Simulation summary

| formula | theory | electron barrier from the first layer into the second [eV] | hole barrier from the first layer into the second [eV] | calculated first layer's gap [eV] | calculated second layer's gap [eV] |
|---|---|---|---|---|---|
| InxAl1−xAs (x = 0.1875)/InxGa1−xP (x = 0.875) interface (substrate: InP(001)) | HSE06 + SOC | -0.467 | 0.059 | 1.753 | 1.345 |